First-principles data

clean Si(111)-2×2 with adatoms, reaction SiH3CH3(g) → SiH3* + CH3* (dissociative adsorption; SiH3 goes to the Si rest atom and CH3 to the Si adatom) at an adatom and the nearest rest atom (bare Si and bare Si), computational cell spanning 1.54 nm^2
functional: transition-state theory on HSE06-D3(BJ)//r2SCAN+rVV10
remark: r2SCAN+rVV10 missed its lab check on barriers
lg(r/s⁻¹) per vacant site for reaction from the gas phase at 400 °C and 1 Torr: -3.8
lg(r/s⁻¹) per vacant site for reaction from the gas phase at 600 °C and 1 Torr: -2.5
lg(r/s⁻¹) per vacant site for reaction from the gas phase at 800 °C and 1 Torr: -1.7
lg(r/s⁻¹) per vacant site for reaction from the gas phase at 1000 °C and 1 Torr: -1.1
lg(k/s⁻¹) for passage over the barrier from the adsorbed state at 400 °C: 2.2
lg(k/s⁻¹) for passage over the barrier from the adsorbed state at 600 °C: 4.1

InGaZnO$_{4}$ (IGZO) (No. 10), oxygen self-interstitial ($\mathrm{O_{i}}$), cation-ordered structure, total magnetic moment 0 μB for q = +2 and 1 μB for q = +1
functional: HISS
remark: one vibration describes it poorly; the carrier changes its orbital on the way; from an extrapolated curve; such barriers missed their lab check, and real ones can be far lower
nonradiative electron capture barrier in the Marcus approximation, charge state +2 before capture: 0.04 eV
E$_{b}$ (Marcus), hole capture, q = +1: 0.56 eV

non-crystalline In$_{2}$O$_{3}$, O atom (neighbours In at 2.07 Å (which has 6 O), In at 2.10 Å (6 O), In at 2.17 Å (6 O)), pristine structure from quench run 4, 1 eV line broadening, absolute energy scale set by the measured peak of ZnO
functional: LAK with a full core hole on r2SCAN geometries
remark: not checked against measurements; a learned potential made the glass
cross section at the 1st of 3 maxima in the O K-edge NEXAFS spectrum: 0.82 Mb
maximum cross-section σ$_{max}$ of O K-edge absorption peak 2 of 3: 0.89 Mb
O K-edge absorption cross section at the 3rd of 3 peaks: 0.30 Mb

PH3 adsorbed on hydroxylated hexagonal La2O3(0001), with 10.0 OH per nm², coverage 0.83 per nm², intact
functional: RPBE-D3//r2SCAN+rVV10
remark: not checked against measurements; one of several forms of this termination; the surface is metastable, as it has a lower form; a bond of the surface opens
E$_{slab}$+ads − E$_{slab}$ − E$_{ads}$,free: -0.34 eV